Calculated properties

Calculations on a free-standing (211) film of 5 cation layers cut from antipolar orthorhombic (Pbca) ZrO2 (indexed on a 10.1 × 5.3 × 5.1 Å cell, bare) with r²SCAN+rVV10 (remark: not checked against measurements) yield a vertical distance from cation layer 1 to cation layer 2, counted from the surface and averaged over the upper and lower faces of 2.968 Å and a vertical distance from cation layer 2 to cation layer 3, counted from the surface and averaged over the upper and lower faces of 2.963 Å.